The band of the antisymmetric deformation of SiH3 bonded to Si (4 modes per cell) at the reacting site after the step Si2H6(g) → SiH3* + SiH3* (at an adatom and the nearest rest atom (bare Si and bare Si)) on clean Si(111)-2×2 with adatoms (1.5 nm² cell) was studied in DFT-PBEsol (remark: not checked against measurements; the product may have lower forms), where its infrared intensity (per cell, field normal to the surface) equals 0.1 km/mol.

Within r2SCAN+rVV10, the band of the symmetric Si-Cl stretch of Cl bonded to Si (mixed with the skeletal bend at Si bonded to C, two Cl and O; one mode per cell) at the reacting site after the step O-H* + Si(nPr)Cl3 → O-Si(nPr)Cl2* + HCl on a-SiO2 (4.1 OH/nm²) (simulation cell of 1.5 nm²) (remark: not checked against measurements; one small patch, and a learned potential made the glass; the product may have lower forms; less sure, as it couples to atoms that were held) is found to have an infrared intensity (per cell, field normal to the surface) of 2.9 km/mol.

Within DFT-PBEsol, the band of the O-H stretch of hydrogen-bonded OH bonded to two Hf (2 modes per cell) at the reacting site before the step OH* + EtSH → SEt* + H2O on hydroxyl-terminated monoclinic HfO2(-111) with 2.3 terminal and 2.3 bridged OH per nm² (simulation cell of 1.3 nm²) (remark: not checked against measurements) is found to have an infrared intensity (per cell, field normal to the surface) of 91 km/mol.

Within rev-vdW-DF2, the band of the Ga-N stretch of NH3 bonded to Ga (3 modes per cell) on GaN(0001) with 0.75 ML NH2 and 0.25 ML NH3 on the top-layer Ga atoms (simulation cell of 1.0 nm²) (remark: not checked against measurements; the slab has an unscreened polarization field) is found to have an infrared intensity (per cell, field normal to the surface) of 0.7 km/mol.